Calculated properties

According to MACE-MPA-0 (machine-learned potential), a Pd_Pt center (10-fold site) in YScPt2 (space group P21/m) (1/16 substitution) has a substitutional energy of 0.6 eV.
According to r2SCAN, a two-dimensional (2D) nanosheet of TiTe5 (space group Cmcm) (1 ML) (remark: doubtful) has a work function φ of 4.4 eV.